Computed values

compound	case	functional	remark	result
bcc Mo Σ17(530)/[001] symmetric tilt GB with Zn solute atoms	on Mo sites, solute coverage 3.46 atoms/nm²	PBEsol + Landauer transport	the same calculation in r2SCAN missed its lab check on pure metals' clean boundaries; may not be converged	additional specific resistance due to the solute 0.025 fΩ m²; ASR (area-specific resistance) 0.836 fΩ m²; average electron reflection coefficient 50.8 %; Landauer conductance divided by cross-sectional area 0.6083 ×10¹⁵ S/m²
interstitial C at the asymmetric 64° grain boundary (8 -9 1 12)/(3 2 -5 -18) in hcp Ru	site ranked 101 of 106 from the most stable by a learned potential, 0.8 solute atoms per nm²	PBEsol + Landauer transport	the same calculation in r2SCAN missed its lab check on pure metals' clean boundaries	additional specific resistance due to the solute 0.060 fΩ m²; ASR (area-specific resistance) 0.752 fΩ m²; 1 − T̄ for electrons incident from the (8 9̄ 1 12) grain (T̄ = mean transmission probability) 55.5 %; 1 − T̄ for electrons incident from the (3 2 5̄ 1̄8) grain (T̄ = mean transmission probability) 57.2 %; Landauer conductance divided by cross-sectional area 0.7494 ×10¹⁵ S/m²
P at the Σ5 (310)[001] symmetric tilt grain boundary in fcc Cu	substituting for Cu, 4.95 solute atoms per nm²	LAK + Landauer transport	the same calculation in r2SCAN missed its lab check on pure metals' clean boundaries; may not be converged	additional specific resistance due to the solute 0.373 fΩ m²; ASR (area-specific resistance) 0.530 fΩ m²; average electron reflection coefficient 37.7 %; Landauer conductance divided by cross-sectional area 0.7108 ×10¹⁵ S/m²